First-principles data

| Formula | Symmetry | Functional | Calculated bandgap energy [eV] |
|---|---|---|---|
| Mg3SnN | No. 221 | r2SCAN meta-GGA | 0.00 |
| Ba2MgF6 | I4/mmm | HSE06 hybrid DFT | 9.00 |
| Be9C3N2 | No. 119 | HSE06 hybrid DFT | 2.47 |
| Li2Ca2Sn2Te5 | No. 164 | HSE06 hybrid DFT | 1.70 |
| Sr3Zr2O5S2 | No. 36 | HSE06 hybrid DFT | 3.67 |
| ordered Hg0.25Zn0.75Se0.5S0.5 | No. 5 | HSE06 hybrid DFT | 1.97 |
| Y23AgAl8O48 | No. 6 | HSE06 hybrid DFT | 2.62 |
| Mg2HfSn2Se8 | No. 19 | HSE06 hybrid DFT | 1.47 |
| KNa3SiO4 | P-1 | r2SCAN meta-GGA | 4.13 |
| BaHgO2 | No. 182 | HSE06 hybrid DFT | 3.79 |
| LiUN2 | No. 141 | HSE06 hybrid DFT | 2.20 |
| Be12CON6 | No. 148 | HSE06 hybrid DFT | 5.31 |